HSE12s gives Y3RhAl3Sn2 (space group P-62m) a lowest q = 0 optical phonon frequency ν_opt (minus sign if imaginary) of 112.4 1/cm.
DFT-HSE06 gives BaB2HfO6 (space group R-3, No. 148) (+1% uniaxial strain along [11-20]) a lowest q = 0 optical phonon frequency ν_opt (minus sign if imaginary) of 80.47 1/cm.
DFT-r2SCAN gives Al6PAs5 (space group P-4m2) (at 3 GPa) a lowest q = 0 optical phonon frequency ν_opt (minus sign if imaginary) of 68.94 1/cm, a direction-averaged lattice contribution to the thermal conductivity at 300 K of 60.90 W m-1 K-1, a 300 K lattice thermal conductivity (LTC) transverse to the c axis of 67.93 W m-1 K-1, a c-axis lattice thermal conductivity at 300 K of 46.84 W m-1 K-1 and a Tr(κ_L)/3 at 300 K with zero isotopic mass variance of 60.90 W m-1 K-1.
DFT-PBEsol gives SrMn2NAs (space group Cmcm, No. 63) (on the lattice of CaMn2NAs) a lowest q = 0 optical phonon frequency ν_opt (minus sign if imaginary) of 136.9 1/cm.
DFT-r2SCAN gives PbSiO3 (space group Pm-3m) (-3% biaxial strain in the (001) plane) (remark: doubtful: two programs disagree under PBEsol) a lowest q = 0 optical phonon frequency ν_opt (minus sign if imaginary) of -258.8 1/cm.
DFT-r2SCAN predicts that Pd5Sn (space group C2/m) has a lowest q = 0 optical phonon frequency ν_opt (minus sign if imaginary) of 97.29 1/cm.
DFT-r2SCAN predicts that Mg2HgZn2Te5 (space group R3m) has a lowest q = 0 optical phonon frequency ν_opt (minus sign if imaginary) of 18.01 1/cm.
PET-OMat-S (machine-learned potential) predicts that NaGeO6I (space group P312, No. 149) (-2% biaxial strain in the (0001) plane) has a lowest q = 0 optical phonon frequency ν_opt (minus sign if imaginary) of 144.6 1/cm.
r2SCAN+rVV10 gives TiMo3Se2Te6 (space group P3m1, No. 156) (+1% uniaxial strain along [1-100]) a lowest q = 0 optical phonon frequency ν_opt (minus sign if imaginary) of 14.22 1/cm.
PET-OMat-S (machine-learned potential) gives LaRu2Si2B (space group P4/mmm, No. 123) a lowest q = 0 optical phonon frequency ν_opt (minus sign if imaginary) of 105.7 1/cm.
DFT-r2SCAN predicts that ordered Rb0.5Na0.5Mg0.25Zn0.75As (space group Fmm2, No. 42) (at 4.5 GPa) has a lowest q = 0 optical phonon frequency ν_opt (minus sign if imaginary) of 79.43 1/cm.
DFT-r2SCAN gives ordered KBa0.5Sr0.5Sb (space group P-4m2, No. 115) a lowest q = 0 optical phonon frequency ν_opt (minus sign if imaginary) of 65.02 1/cm, an average high-frequency dielectric constant of 5.487 and a n_∞ (orientational average) of 2.342.
PET-MAD-S 1.6 (machine-learned potential) gives YAgF4 (space group P4/mmm, No. 123) a lowest q = 0 optical phonon frequency ν_opt (minus sign if imaginary) of 97.71 1/cm.
DFT-PBEsol predicts that AlBN2 (space group P3m1, No. 156) (at 5 GPa) has a lowest q = 0 optical phonon frequency ν_opt (minus sign if imaginary) of 301.0 1/cm, a direction-averaged lattice contribution to the thermal conductivity at 300 K of 46.77 W m-1 K-1, a 300 K lattice thermal conductivity (LTC) transverse to the c axis of 42.07 W m-1 K-1, a c-axis lattice thermal conductivity at 300 K of 56.18 W m-1 K-1 and a Tr(κ_L)/3 at 300 K with zero isotopic mass variance of 47.32 W m-1 K-1.
DFT-HSE06 predicts that B2 cobalt monoaluminide (+3.6% shear strain between [110] and [001]) has a lowest q = 0 optical phonon frequency ν_opt (minus sign if imaginary) of 315.0 1/cm.
DFT-r2SCAN gives V2Cu3 (space group I4/mmm) a lowest q = 0 optical phonon frequency ν_opt (minus sign if imaginary) of 120.0 1/cm.
MACE-MPA-0 (machine-learned potential) gives TiCo2Ni (space group P4/mmm, No. 123) a lowest q = 0 optical phonon frequency ν_opt (minus sign if imaginary) of 173.9 1/cm.
DFT-r2SCAN predicts that Ba2Cd2As2O (space group I4/mmm) has a lowest q = 0 optical phonon frequency ν_opt (minus sign if imaginary) of 27.29 1/cm.
r2SCAN+D3(BJ) gives ordered HfSe1.5Te0.5 (space group P3m1, No. 156) (-2.25% uniaxial strain along [1-100], other dimensions held) a lowest q = 0 optical phonon frequency ν_opt (minus sign if imaginary) of 20.69 1/cm.
DFT-PBEsol gives Ga2AlP2As (space group P-3m1, No. 164) a lowest q = 0 optical phonon frequency ν_opt (minus sign if imaginary) of 67.96 1/cm.
PET-OMat-S (machine-learned potential) predicts that CsLaSSe (space group R3m, No. 160) has a lowest q = 0 optical phonon frequency ν_opt (minus sign if imaginary) of 49.40 1/cm, a direction-averaged lattice contribution to the thermal conductivity at 300 K of 1.852 W m-1 K-1, a 300 K lattice thermal conductivity (LTC) transverse to the c axis of 2.182 W m-1 K-1, a c-axis lattice thermal conductivity at 300 K of 1.192 W m-1 K-1 and a Tr(κ_L)/3 at 300 K with zero isotopic mass variance of 1.858 W m-1 K-1.
PET-MAD-S 1.6 (machine-learned potential) gives Cs5AgCl4 (space group I4/mmm, No. 139) (+0.8% uniaxial strain along [001]) a lowest q = 0 optical phonon frequency ν_opt (minus sign if imaginary) of 17.21 1/cm.
SevenNet-l3i5 (machine-learned potential) predicts that SrB2HfO6 (space group R-3c, No. 167) has a lowest q = 0 optical phonon frequency ν_opt (minus sign if imaginary) of 47.60 1/cm.
PET-OMat-S (machine-learned potential) predicts that IrN2 (space group P21/c) (+1.5% uniaxial strain along [100], other dimensions held) has a lowest q = 0 optical phonon frequency ν_opt (minus sign if imaginary) of 170.1 1/cm.
DFT-r2SCAN predicts that ordered Ba0.5Sr0.5In0.25Ga0.75Al (space group I4mm, No. 107) (+3% shear strain between [110] and [001]) has a lowest q = 0 optical phonon frequency ν_opt (minus sign if imaginary) of 65.56 1/cm.
MACE-MPA-0 (machine-learned potential) predicts that Ta2NbW3 (space group Cmmm) has a lowest q = 0 optical phonon frequency ν_opt (minus sign if imaginary) of 53.32 1/cm.
DFT-PBEsol predicts that L12 PtNi3 (space group Pm-3m, No. 221) has a lowest q = 0 optical phonon frequency ν_opt (minus sign if imaginary) of 160.1 1/cm.
DFT-PBEsol predicts that InGaMgO4 (space group R3m, No. 160) has a lowest q = 0 optical phonon frequency ν_opt (minus sign if imaginary) of 99.29 1/cm.
BLYP predicts that ω-elemental iron (space group P6/mmm, No. 191) has a lowest q = 0 optical phonon frequency ν_opt (minus sign if imaginary) of -231.6 1/cm.
DFT-PBEsol gives ZnLaYAl (space group F-43m, No. 216) a lowest q = 0 optical phonon frequency ν_opt (minus sign if imaginary) of 106.4 1/cm, a λ of 0.570 and a mean free path of electrons at 300 K of 3.895 nm.
DFT-r2SCAN predicts that Ti4PAsBiSb (space group P2/m, No. 10) (+3% biaxial strain in the (001) plane) has a lowest q = 0 optical phonon frequency ν_opt (minus sign if imaginary) of 60.01 1/cm.
DFT-PBEsol predicts that Ag2SiSe2Te (space group Cmc21, No. 36) has a lowest q = 0 optical phonon frequency ν_opt (minus sign if imaginary) of 25.28 1/cm.